Calculated properties

According to DFT-PBEsol, an isolated Mo solute atom in tetragonal ZnZr8N4 (No. 87) has a heat of solution of Mo on Zn's site of 0.48 eV, a heat of solution of Mo on Zn's site at saturation of 0.58 eV and a change of volume by one atom of Mo on Zn's site of -3.2 Å³.